crystal & symmetry & case & theory & remark & result \\
\hline
zinc-blende CdTe & F-43m & Zn on Cd's site, neutral & GGA-PBEsol & its small supercell probably lowers the symmetry; a lower structure may have been missed; this charge state may not be the stable one & Zn–Te distance to the 4 nearest Te neighbors 2.66 Å; Zn–Te stretching force constant for the 4 nearest Te neighbors 3.0 eV/Å² \\
production of CF3⁻ plus As(CF3) by dissociative attachment of a free electron to vapor-phase As(CF3)2 & - & - & PBE0-D3(BJ)//ωB97X-D3(BJ) & not checked against measurements & thermochemical threshold at 0 K 0.88 eV \\
adsorbate-free Si(100) with buckled Si-Si dimers in a p(2×2) arrangement & - & C atom (bonded to H and 2 C; one of 3 alike) of intact adsorbed aniline, surface coverage 0.85 nm⁻² & r2SCAN+rVV10 & - & internuclear distance of the carbon-hydrogen bond 1.08 Å; shortest C–C bond 1.34 Å; largest bond length d(C–C) 1.50 Å; z coordinate relative to the highest non-hydrogen atom of the slab without adsorbate 2.2 Å \\
amorphous In-Ga-Zn-O (In:Ga:Zn = 5:1:6) & - & O atom (bonded to 2 In and 2 Zn; 2.91 Å from the defect) at interstitial H (charge -1; as H on metal; nearest metals Zn at 1.7 Å, Zn at 1.7 Å, Ga at 2.8 Å, Zn at 3.0 Å and In at 3.1 Å) & HSE06 on r2SCAN geometries & such values missed their lab check; a learned potential made the glass; usually not the lowest form at this charge & ¹⁷O C_Q 2.46 MHz \\
gaseous ZnEt(NiPr2) & - & name: (diisopropylamido)(ethyl)zinc & r2SCAN-D4//ωB97X-D3(BJ) & not checked against measurements; the ion is at best metastable & EA_ad -0.31 eV; first VDE of the corresponding monoanion 0.48 eV \\
gas-phase dissociative electron attachment e⁻ + BuPO3H2 → nBu + PO(OH)2⁻ & - & parent molecule: butylphosphonic acid & ωB97M-V//ωB97X-D3(BJ) & not checked against measurements & thermochemical threshold at 0 K 1.48 eV \\
La replacing Hf in the TiN(001)/m-HfO2(010)/TiN(001) stack with 3.7 additional O per square nanometre & - & distance 2.8 Å to the electrode's outermost atomic plane, interface 1, bonds to 6 O, 9.4×10¹³ cm⁻² & LAK & one site in one model; not checked against measurements & ΔE_form (Fermi level of the electrode, dhcp La and hcp Hf reference phases) 0.48 eV \\
the reactant complex of the gas-phase abstraction ZnCl2 + SiCl3 → ZnCl + SiCl4 & - & doublet & PW6B95-D3(BJ)//ωB97X-D3(BJ) & not checked against measurements & ΔH_298 with respect to the isolated reactants -24.8 kJ mol⁻¹ \\
a-InZnO (In:Zn = 1:1) & - & O atom (of a hydroxyl; neighbours Zn at 2.01 Å (which has 4 O), In at 2.15 Å (5 O), In at 2.23 Å (7 O); H at 0.997 Å; 1.0 Å from the defect) at interstitial H (charge -1; as a hydroxyl; nearest metals Zn at 2.4 Å, Zn at 2.5 Å, In at 2.5 Å, In at 2.6 Å and In at 2.7 Å) & r²SCAN & such values missed their lab check; a learned potential made the glass; it may ionize in a larger cell; metals trap two of the electrons, and in HSE06 such forms are almost never as stable as charge +1; includes a lasting rearrangement of the glass & ¹⁷O C_Q -4.01 MHz; EFG asymmetry parameter η 0.54 \\
ZrSiO4 & #141 & Vac_O center, charge 0, atom: Si with 3 O at 1.67 to 1.68 Å, 1.4 Å from the defect & r²SCAN & the vacancy's electrons may be shared out unevenly & ground-state Bader charge of Si 1.92 e; Δq_Bader(Si) relative to the pristine bulk -1.27 e \\
amorphous WO3 slab with a surface OH density of 4.1 per nm², modeling the native oxide on tungsten & - & reaction O-H* + Ru(dmbd)(CO)3 → O-Ru(CO)3(dmbd·H)* (Ru(dmbd)(CO)3 = tricarbonyl(2,3-dimethylbutadiene)ruthenium), lateral cell area: 1.46 nm² & r2SCAN+rVV10 & one patch of a glass that a learned potential made & r(H–C) for the bond formed, product structure 1.08 Å; r(Ru–O) for the bond formed, product structure 2.18 Å \\
SiBrCl3 adsorbed on Si-terminated ZrSi2(021) (axes c < a < b) & - & - & detailed balance with unit sticking on r2SCAN+rVV10//rev-vdW-DF2 & the same calculation in rev-vdW-DF2 missed its lab check on binding energies & log10(k_des/s⁻¹) at 200 °C 12.7; log10(k_des/s⁻¹) at 300 °C 13.3; log10(k_des/s⁻¹) at 400 °C 13.7 \\